Calculated properties

r²SCAN predicts that ThMn$_2$GaGe (thorium manganese gallium germanide) (I4mm, No. 107) has a shear modulus of 61 GPa and a Young's modulus of 150 GPa.
r2SCAN+U gives Cs$_3$Fe$_3$Ru$_4$O$_{16}$ (cesium iron ruthenium oxide) (P$\bar{4}$3m, No. 215) a net moment of 0.12 μB/atom.
r2SCAN+U predicts that TlNiInI6 (P-1) has a volume of 46.4 Å³/atom.
r2SCAN+rVV10 predicts that SmPtGeBr$_7$ (P$\bar{1}$, No. 2) (remark: 4f levels left out) has a calculated band gap of 1.54 eV.
r²SCAN predicts that InGe$_3$N$_3$ (P2$_1$/c, No. 14) has a net moment of 0.00 μB/atom.
r²SCAN gives Ba$_3$Sr$_4$Gd$_3$Y$_3$PtTe$_{12}$ (R3, No. 146) a density of 5.77 g/cm³, an energy above competing phases of 56 meV/atom and a cohesive energy of 4.50 eV/atom.
r²SCAN gives YTaN (Pmmn) a calculated band gap of 0.00 eV.
r2SCAN+rVV10 gives NbCo$_3$P$_2$ (niobium cobalt phosphide) (Ama2, No. 40) a largest atomic moment of 1.64 μB, a magnetisation of 0.39 T, a size of the spin polarisation at Fermi level of 98 % and a lead of parallel spins over the best other order of 19 meV per magnetic atom.
r2SCAN+rVV10 gives Bi$_2$VTe$_5$ (bismuth vanadium telluride) (R$\bar{3}$m, No. 166) a volume of 31.6 Å³/atom.
r²SCAN predicts that intermetallic Nb$_3$Cu (Pm$\bar{3}$n, No. 223) has a volume of 16.6 Å³/atom.
r²SCAN gives the (010) surface plane of Bi$_2$RuO$_6$ (bismuth ruthenium oxide) (C2/c, No. 15) (remark: perhaps lowered by a distortion) a surface energy of 0.78 J/m2.
r²SCAN gives SrNi$_4$Si (strontium nickel silicide) (Pnma, No. 62) an energy of formation of -0.32 eV/atom.
r²SCAN predicts that Ca$_2$PdZrO$_6$ (calcium palladium zirconium oxide) (P2$_1$/m, No. 11) has an energy of formation of -2.60 eV/atom.
r²SCAN gives W$_4$Si$_3$ (tungsten silicide) (P6/mmm, No. 191) an energy of formation of 0.16 eV/atom.
r²SCAN predicts that ordered Sc$_{0.5}$Ga$_{0.5}$N (R$\bar{3}$m, No. 166) has a volume of 10.4 Å³/atom.
HSE gives MgAl2SiN4 (Pc) a calculated band gap of 5.45 eV.
r2SCAN+U predicts that La5Ti3O12 (P21/c) has a calculated band gap of 1.44 eV.
r²SCAN gives Mg$_5$B$_4$ (magnesium boride) (R$\bar{3}$m, No. 166) a calculated band gap of 0.00 eV.
r2SCAN+U gives Pd$_2$ZrO$_6$ (palladium zirconium oxide) (P$\bar{3}$1m, No. 162) (without spin polarization) a density of 6.53 g/cm³.
r²SCAN gives ZrTiMn$_2$Ge$_2$ (zirconium titanium manganese germanide) (Amm2, No. 38) a density of 6.71 g/cm³, an energy above competing phases of 13 meV/atom, a cohesive energy of 4.73 eV/atom and a states at Fermi level of 0.38 per eV per atom.
r²SCAN predicts that intermetallic Fe$_2$Rh$_3$BeAl$_4$ (P4/mmm, No. 123) has a volume of 12.3 Å³/atom.
r2SCAN+rVV10 gives intermetallic VAu$_3$ (Pm$\bar{3}$m, No. 221) an energy of formation of 0.00 eV/atom.
r²SCAN predicts that Nb$_2$VN$_3$ (niobium vanadium nitride) (P$\bar{3}$m1, No. 164) has a volume of 10.2 Å³/atom.
r2SCAN+rVV10 predicts that GeSe$_3$S (P3$_1$, No. 144) has a net moment of 0.00 μB/atom.